{"formula": "a-InGaZnO4 (cooling rate 270 K/ps)", "case": "Ga atom (with a share of the trapped electrons; neighbours O at 1.84, 1.96 and 1.99 Å; nearest metal Ga at 2.46 Å; 3.64 Å from the defect) at interstitial H (charge -1; as a hydroxyl; nearest metals Zn at 2.6 Å, In at 2.6 Å, In at 2.7 Å, Ga at 3.0 Å and In at 3.4 Å)", "xc": "HSE06 ΔSCF on r2SCAN geometries", "remark": "not checked against measurements; a learned potential made the glass; metals trap two of the electrons, and in HSE06 such forms are almost never as stable as charge +1; without the cell's charged background, about 0.2 eV higher per unit of positive charge", "XPS chemical shift ΔEb of the Ga 2p level relative to its mean in the defect-free film [eV]": 0.05}
{"formula": "hydroxylated monoclinic HfO2(001), with 7.6 bridging OH per nm²", "case": "etch step *Hf + *OH + HF(g) + H2O(g) → *Hf-F + H2O(g) + H2O(g) (HF turning OH into H2O, with H2O as the proton's relay), 1.06 nm² cell", "xc": "HSE06-D3(BJ)//r2SCAN+rVV10", "remark": "not checked against measurements; a better way to the gas may need less; a lower path may exist; the barrier may be largely the molecule's release from another site", "highest overall barrier between any state and a later state, with the desorption step counted [eV]": 1.76}
{"formula": "Hf0.5Zr0.5O2 (monoclinic, P21/c)", "case": "epitaxially strained to the (001) plane of the polar phase at +3% biaxial strain, in its own lowest-energy orientation, single Hf16Zr16O64 SQS", "xc": "r2SCAN+rVV10", "remark": "not checked against measurements", "shortest cell edge in the pseudocubic setting [Å]": 5.094, "bpc (apc ≤ bpc ≤ cpc) [Å]": 5.191, "long-axis lattice parameter of the pseudocubic cell [Å]": 5.408}
{"formula": "gas-phase silylation Cu(iPr-amd) + SiH4 → Cu(SiH3) + HiPr-amd", "case": "HiPr-amd: N,N'-diisopropylacetamidine, iPr-amd: N,N'-diisopropylacetamidinate", "xc": "ωB97M-V//ωB97X-D3(BJ)", "remark": "not checked against measurements", "enthalpy of reaction at 298 K [kJ mol⁻¹]": -6.0, "ΔGr at 1 bar and 100 °C [kJ mol⁻¹]": -15.8, "ΔGr at 1 bar and 200 °C [kJ mol⁻¹]": -18.8, "ΔGr at 1 bar and 300 °C [kJ mol⁻¹]": -22.0, "ΔGr at 1 bar and 400 °C [kJ mol⁻¹]": -25.1}
{"formula": "In(acac)3 adsorbed on α-cristobalite SiO2(101) with 4.9 single silanols per nm²", "case": "coverage 0.61 × 10¹⁴ cm⁻², molecular state", "xc": "r2SCAN+rVV10", "adsorbate charge state from Bader charge analysis (net charge, electron gain negative) [e]": 0.08, "vacuum level shift ΔE_vac due to adsorption [eV]": -0.80}
{"formula": "the aqueous oxidation of the Ge-Ge bond of GeH2F-GeH3 (a cluster model of germanium) by H2O2", "case": "3 further explicit waters, etchant at 1 mol/L, multistep oxidation", "xc": "PBE0-D3(BJ)/SMD//B3LYP-D4", "remark": "this method missed its lab check; ωB97M-V's barriers for Ge and SiGe are far above those from measured etch rates", "activation free energy at 25 °C (largest rise from the reactants or any earlier minimum) [kJ mol⁻¹]": 117.4, "base-10 logarithm of the per-bond Eyring rate in s⁻¹ at 25 °C and an etchant concentration of 1 mol L⁻¹": -7.8}
{"formula": "single Mo adatom on Mo(110), with half a layer of O in threefold hollows (2×1)", "xc": "RPBE", "remark": "the same calculation in r2SCAN+rVV10 missed its lab check on barriers; a lower route may have been missed; a lower site may have been missed; the adatom is metastable, as it's lower once it enters or rearranges the surface; it may sink or react before it hops", "Ed (hopping, easiest direction) [eV]": 1.061, "hopping diffusion barrier along the second easiest direction [eV]": 1.227}
{"formula": "amorphous Ga-Zn-O with Ga:Zn = 5:1", "case": "Ga atom (neighbours O at 1.82, 1.84, 1.85 and 1.85 Å; nearest metal Ga at 3.07 Å), pristine, quenched model 1", "xc": "r2SCAN ΔSCF", "remark": "not checked against measurements; a learned potential made the glass", "XPS chemical shift ΔEb of the Ga 2p level relative to its mean in the defect-free film [eV]": 0.21}
{"formula": "gas-phase reaction AlHCl2 → AlCl + HCl", "xc": "rev-vdW-DF2//PBE0-D3(BJ)", "remark": "the same calculation in ωB97M-V missed its lab check on main-group barriers", "ΔH‡ at 298 K for one step [kJ mol⁻¹]": 243.8}
{"formula": "tetragonal BaTiO3", "sg": "P4mm", "case": "interstitial Na, with the pure elements as reservoirs", "xc": "rev-vdW-DF2 with HSE06 band edges", "remark": "the perfect host is probably unstable at 0 K; a lower state may be missing; not checked against measurements", "defect formation energy with EF halfway between the VBM and CBM [eV]": 1.65, "most stable charge state with the Fermi level at midgap [e]": 1}
{"formula": "an adlayer of atomic Ni on Al/Ni-terminated NiAl(110)", "case": "0.94 nm² cell", "xc": "RPBE//rev-vdW-DF2", "remark": "not checked against measurements", "E_f per adsorbate at 1.1 nm⁻² (average, referenced to bulk Ni) [eV]": 0.87, "E_f per adsorbate at 17.0 nm⁻² (average, referenced to bulk Ni) [eV]": 0.10, "E_f per adsorbate at 19.2 nm⁻² (average, referenced to bulk Ni) [eV]": 0.19}
{"formula": "clean (110) surface of InP", "case": "surface In atom (bonded to 3 P, and to O of the adsorbate; 2.3 Å below the adsorbate-free surface's top heavy atom; one of 2 alike) beside reacted O3 (split into 3 × O (on In and P)), adsorbate coverage of 0.68 per nm²", "xc": "PBEsol ΔSCF on r2SCAN+rVV10 geometries", "remark": "its lab check passed, but had no case like this; other products may be lower", "In 3d5/2 CLS relative to the substrate component [eV]": 0.05}
{"formula": "orthorhombic yttrium copper germanide (Y3Cu4Ge4)", "sg": "Immm, orthorhombic", "case": "crystal structure from r²SCAN, cell edges a, b, c in order of increasing length", "xc": "r2SCAN + spin-orbit coupling + Boltzmann transport with a constant mean free path", "remark": "not checked against measurements", "transverse orbital magnetoresistance ratio averaged over three axes for field times mean free path of 100 T nm [%]": 1.6, "transverse orbital magnetoresistance ratio averaged over three axes for field times mean free path of 1000 T nm [%]": 39, "longitudinal orbital magnetoresistance Δρ/ρ at Bℓ = 100 T nm, averaged over three axes [%]": 0.52, "longitudinal orbital magnetoresistance Δρ/ρ at Bℓ = 1000 T nm, averaged over three axes [%]": 10}
{"formula": "rebonded SB step model of otherwise clean Si(001)-(2 × 1)", "case": "reaction Br* + H* → HBr(g) (recombinative desorption) at two neighbouring rebonded atoms at a step's foot (Si-Br and Si-H), 4.73 nm² supercell", "xc": "rev-vdW-DF2//r2SCAN+rVV10", "remark": "not checked against measurements; a structure isn't fully relaxed; other bonds change too; the steps were kept buckled, though a level form with spins is lower in some methods", "energy change of reaction, final state = separated products [eV]": 2.90}
{"formula": "reaction Ru(Me-amd)2(CO)2* → Ru(Me-amd)2(CO)* + CO* on Ru(0001)", "case": "Me-amd: N,N'-dimethylacetamidinate", "xc": "rev-vdW-DF2", "remark": "this method missed its lab check", "ETS − EIS, with the adsorbed reactant as initial state [eV]": 0.43, "TS energy vs. gas-phase reactant [eV]": -3.21}
{"formula": "gas-phase dissociation Hf(OMe)4(AsH3)⁺ (rearranged) → Hf(OMe)4 + AsH3⁺", "xc": "ωB97M-V//ωB97X-D3(BJ)", "remark": "not checked against measurements", "reaction energy for dissociation at 0 K [eV]": 2.50}
{"formula": "amorphous phase of In-Ga-Zn-O with 4:2:3 cation stoichiometry", "case": "Zn atom (bonded to 4 O; 2.78 Å from the defect) at interstitial H (charge -1; as a hydroxyl; nearest metals In at 2.6 Å, In at 2.8 Å, Zn at 2.8 Å, In at 2.9 Å and Zn at 3.0 Å)", "xc": "LAK on r2SCAN geometries", "remark": "such values missed their lab check; a learned potential made the glass; it may ionize in a larger cell; metals trap two of the electrons, and in HSE06 such forms are almost never as stable as charge +1; the sign means little, as η is near 1", "⁶⁷Zn NQCC (C_Q) [MHz]": 20.0}
{"formula": "cubic cobalt metal", "sg": "Fm-3m, cubic", "case": "free-standing (111) nanofilm (thickness 0.8 nm), 4-atomic-layer-thick film", "xc": "DFT-PBEsol", "remark": "not checked against measurements", "E − E_bulk per atom at 0 K [eV atom⁻¹]": 0.392, "excess energy per unit nominal surface area at 0 K [J/m^2]": 2.42}
{"formula": "4H-SiC", "sg": "P63mc", "case": "Hg on Si's site, on the hexagonal site of Si, net spin 1 μB at charge -1 and 0 μB at charge -2", "xc": "HSE06 + one-dimensional multiphonon theory", "remark": "from an extrapolated curve; other routes probably dominate; such values missed their lab check badly, and real capture can be far faster", "direct multiphonon hole capture cross-section at 300 K, charge state -2 [cm²]": 1.3e-20, "direct multiphonon hole capture cross-section at 150 K, charge state -2 [cm²]": 1.1e-20, "direct multiphonon hole capture cross-section at 450 K, charge state -2 [cm²]": 2.6e-20, "Cp (300 K, direct multiphonon capture, defect charge q = -2 before capture) [cm³/s]": 1.1e-13, "Ea(σp) near 300 K, q = -2 before capture [eV]": 0.03}
{"formula": "interstitial F at the RuAl(110)/Ta-terminated WC-type TaN(0001) interface", "case": "1.51 nm² of interface per solute atom, surface cell ratio 6:10, relative rotation 24.7°, residual TaN strain 1.6% / -0.5%", "xc": "DFT-PBEsol", "remark": "the same calculation in r2SCAN missed its lab check; an idealized interface, with no sites tried inside the TaN; the conductor would break within itself first", "Rice-Wang strengthening energy per solute atom (positive = strengthening, negative = embrittling), solute remaining on the TaN surface [eV]": -3.94}
{"formula": "amorphous In-Zn-O with In:Zn = 2:1", "case": "O atom (bonded to 3 In and 1 Zn; 3.03 Å from the defect) (the higher in coupling of 2 such) at interstitial H (charge -1; as H on metal; nearest metals Zn at 1.7 Å, In at 1.8 Å, Zn at 3.0 Å, In at 3.2 Å and In at 3.3 Å)", "xc": "DFT-r2SCAN", "remark": "such values missed their lab check; a learned potential made the glass; usually not the lowest form at this charge", "¹⁷O quadrupole coupling constant (C_Q) [MHz]": 4.95, "EFG asymmetry parameter η": 0.51}
{"formula": "the gas-phase protolysis TaBr5 + CH3OH → Ta(CH3O)Br4 + HBr", "xc": "ωB97X-D3(BJ)", "molar reaction entropy ΔrS at T = 298 K and p = 1 bar [J/(mol K)]": 5.8, "reaction zero-point energy change ΔE_ZPE [kJ mol⁻¹]": -10.0}
{"formula": "gas-phase reaction SnCl3(OiPr) → SnCl2(OiPr) + Cl", "xc": "ωB97M(2)//PBE0-D3(BJ)", "BDE_298 [kJ mol⁻¹]": 356.1}
{"formula": "SiFI3 adsorbed on Si-terminated t-MoSi2(112)", "xc": "RPBE//rev-vdW-DF2", "remark": "the same calculation in rev-vdW-DF2 missed its lab check; an adsorbate has partly split", "adsorption energy (negative values indicate binding) [eV]": -0.64, "energy of formation from HF(g), SiH4(g), HI(g) and H2(g) [eV]": -3.45}